Calculated properties

Task: estimate the DFT-PBEsol result for In substituting for Sn in a sheet of SnO (12.5% In).
Answer: height between the outermost atoms 2.379 Å, mean distance from the doped site to its 4 nearest neighbours 2.219 Å and change in area per atom 1.124 %

Task: estimate the DFT-PBE result for an antimony dopant on a germanium site (Sb_Ge) in a sheet of GeTe (doped with 5.56% antimony).
Answer: height between the outermost atoms 3.109 Å, mean distance from the doped site to its 3 nearest neighbours 3.008 Å and change in area per atom 1.224 %

Task: estimate the DFT-PBE result for Sb substituting for Te (site 2 of 2) in a sheet of Ge4Te3Se (8.33% Sb) (remark: doubtful: the k-mesh, or the interpolation on it, may be too coarse).
Answer: height between the outermost atoms 3.278 Å, mean distance from the doped site to its 5 nearest neighbours 2.939 Å and change in area per atom -1.537 %

Q: What does DFT (LDA) give for an oxygen dopant on a fluorine site (O_F) (1-fold site) in a sheet of VF4 (doped with 6.25% oxygen) (remark: doubtful)?
A: The height between the outermost atoms is 3.090 Å and the mean distance from the doped site to its nearest neighbour is 1.583 Å.

Q: What does DFT (LDA) give for a neutral S vacancy in a sheet of HfSSe (36-atom cell)?
A: The height between the outermost atoms is 3.223 Å, the mean outward shift of the defect site's first shell of neighbours is 0.397 Å and the largest shift of a host atom is 0.398 Å.

Task: estimate the DFT-PBEsol result for the neutral tellurium vacancy (V_Te) in a sheet of GaGeTe (24-atom simulation cell).
Answer: height between the outermost atoms 8.251 Å, mean outward shift of the defect site's first shell of neighbours -0.152 Å and largest shift of a host atom 0.534 Å

Task: estimate the DFT-PBEsol result for the neutral gallium vacancy (V_Ga) in a sheet of GaS (36-atom simulation cell).
Answer: height between the outermost atoms 4.855 Å, mean outward shift of the defect site's first shell of neighbours -0.305 Å and largest shift of a host atom 1.296 Å

Q: What does DFT-PBEsol give for a (001) film of Li2AgSn2 (about 10 Å thick (on the ordered crystal's own axes), with Cd for the outermost Li) (remark: doubtful)?
A: The height between the outermost atoms is 8.392 Å and the distance from a replaced site to the nearest atom of the rest of the film is 2.834 Å.

Task: estimate the DFT-PBEsol result for a tantalum dopant on a hafnium site (Ta_Hf) in a sheet of WHfSTe3 (doped with 16.7% tantalum).
Answer: height between the outermost atoms 3.856 Å, mean distance from the doped site to its 2 nearest neighbours 2.398 Å and change in area per atom -0.390 %

Task: estimate the DFT-PBE result for the neutral antimony vacancy (V_Sb) in a sheet of BiSbSeTe2 (35-atom simulation cell).
Answer: height between the outermost atoms 7.164 Å, mean outward shift of the defect site's first shell of neighbours 0.061 Å and largest shift of a host atom 0.110 Å

Q: What does DFT-PBE give for the neutral tellurium vacancy (V_Te) (3-fold site) in a sheet of Bi4Te3Se3 (20-atom simulation cell)?
A: The height between the outermost atoms is 7.417 Å, the mean outward shift of the defect site's first shell of neighbours is -0.091 Å and the largest shift of a host atom is 0.329 Å.

Q: What does DFT-PBEsol give for the neutral zirconium vacancy (V_Zr) (site 2 of 2) in a sheet of Zr3S4Se2 (27-atom simulation cell)?
A: The height between the outermost atoms is 3.110 Å, the mean outward shift of the defect site's first shell of neighbours is 0.009 Å and the largest shift of a host atom is 0.239 Å.

Q: What does DFT-PBE give for the neutral tungsten vacancy (V_W) in a sheet of WS2 (36-atom simulation cell)?
A: The height between the outermost atoms is 3.155 Å, the mean outward shift of the defect site's first shell of neighbours is 0.062 Å and the largest shift of a host atom is 0.077 Å.

Q: What does DFT-r2SCAN give for the neutral tellurium vacancy (V_Te) (next to 4 Bi, 1 In and 1 Sb) in a sheet of Bi2InSbTe6 (20-atom simulation cell)?
A: The height between the outermost atoms is 7.353 Å, the mean outward shift of the defect site's first shell of neighbours is -0.109 Å and the largest shift of a host atom is 0.343 Å.

Q: What does DFT-PBEsol give for the neutral phosphorus vacancy (V_P) (site 2 of 3) in a sheet of AsP (36-atom simulation cell)?
A: The height between the outermost atoms is 2.826 Å, the mean outward shift of the defect site's first shell of neighbours is -0.414 Å and the largest shift of a host atom is 1.612 Å.

Task: estimate the DFT-PBEsol result for neutral antisite sulfur on the selenium sublattice (S_Se) (site 1 of 3) in a sheet of Sb4SSe5 (20-atom simulation cell).
Answer: height between the outermost atoms 6.793 Å, mean outward shift of the defect site's first shell of neighbours -0.056 Å and largest shift of a host atom 0.098 Å

Task: estimate the rev-vdW-DF2 result for a sheet of BAs in P63/mmc (3 layers) (remark: doubtful).
Answer: height between the outermost atoms 7.422 Å

Q: What does DFT-PBE give for neutral antisite sulfur on the tin sublattice (S_Sn) in a sheet of SnS2 (36-atom simulation cell)?
A: The height between the outermost atoms is 2.950 Å, the mean outward shift of the defect site's first shell of neighbours is -0.114 Å and the largest shift of a host atom is 0.119 Å.

Task: estimate the DFT-PBE result for a neutral Ga-on-In antisite in a sheet of InGaS2 (36-atom cell).
Answer: height between the outermost atoms 4.970 Å, mean outward shift of the defect site's first shell of neighbours -0.150 Å and largest shift of a host atom 0.159 Å

Q: What does DFT-PBE give for a neutral Se-on-Ga antisite (next to 1 Ga and 3 Te) in a sheet of Ga2TeSe (64-atom cell)?
A: The height between the outermost atoms is 5.151 Å, the mean outward shift of the defect site's first shell of neighbours is 0.198 Å and the largest shift of a host atom is 0.272 Å.

Q: What does DFT-PBEsol give for Si substituting for Ga (site 2 of 3) in a sheet of GaTe (5.56% Si)?
A: The height between the outermost atoms is 5.553 Å, the mean distance from the doped site to its 4 nearest neighbours is 2.571 Å and the change in area per atom is 0.659 %.

Task: estimate the DFT-PBE result for the neutral nickel vacancy (V_Ni) in a sheet of NiGa2S4 (28-atom simulation cell).
Answer: height between the outermost atoms 9.119 Å, mean outward shift of the defect site's first shell of neighbours 0.012 Å and largest shift of a host atom 0.092 Å

Q: What does DFT-PBEsol give for an antimony dopant on a selenium site (Sb_Se) in a sheet of PtSe2 (doped with 12.5% antimony)?
A: The height between the outermost atoms is 3.076 Å, the mean distance from the doped site to its 3 nearest neighbours is 2.656 Å and the change in area per atom is -0.624 %.

Q: What does DFT-PBEsol give for neutral antisite tellurium on the bismuth sublattice (Te_Bi) (next to 1 Se and 5 Te) in a sheet of Bi2Sb2SeTe5 (20-atom simulation cell)?
A: The height between the outermost atoms is 7.405 Å, the mean outward shift of the defect site's first shell of neighbours is 0.074 Å and the largest shift of a host atom is 0.543 Å.

Q: What does DFT-PBEsol give for an antimony dopant on a sulfur site (Sb_S) in a sheet of MoS2 (doped with 7.14% antimony)?
A: The height between the outermost atoms is 3.662 Å, the mean distance from the doped site to its 3 nearest neighbours is 2.786 Å and the change in area per atom is 0.250 %.

Q: What does rVV10 give for a 2D sheet of orthorhombic AuHO2 in Pmn2_1 (3-layer-thick film)?
A: The height between the outermost atoms is 7.947 Å and the mean spacing of the layers is 3.369 Å.

Q: What does DFT-PBE give for a (0001)-oriented film of In (ca. 14 Å thick, outermost indium exchanged for silver) (remark: doubtful)?
A: The height between the outermost atoms is 9.912 Å.

Task: estimate the DFT-r2SCAN result for As substituting for S in a sheet of Cu2WS4 (12.5% As).
Answer: height between the outermost atoms 2.657 Å, mean distance from the doped site to its 3 nearest neighbours 2.395 Å and change in area per atom 0.736 %

Q: What does DFT-PBE give for the neutral oxygen vacancy (V_O) (3-fold site) in a sheet of PdSeO3 (20-atom simulation cell)?
A: The height between the outermost atoms is 3.837 Å, the mean outward shift of the defect site's first shell of neighbours is -0.305 Å and the largest shift of a host atom is 0.398 Å.

Q: What does DFT-PBE give for the neutral oxygen vacancy (V_O) in a sheet of CaH2O2 (35-atom simulation cell)?
A: The height between the outermost atoms is 4.225 Å, the mean outward shift of the defect site's first shell of neighbours is -1.055 Å and the largest shift of a host atom is 1.055 Å.

Q: What does DFT-PBEsol give for a neutral Te-on-Mo antisite (next to 2 Mo, 1 Se and 5 Te) in a sheet of Mo4SSeTe6 (24-atom cell)?
A: The height between the outermost atoms is 10.96 Å, the mean outward shift of the defect site's first shell of neighbours is 0.226 Å and the largest shift of a host atom is 0.749 Å.

Q: What does r2SCAN+rVV10 give for a 2D sheet of brucite-type H2FeO2 (1-layer)?
A: The height between the outermost atoms is 3.985 Å and the lattice constant a is 3.211 Å.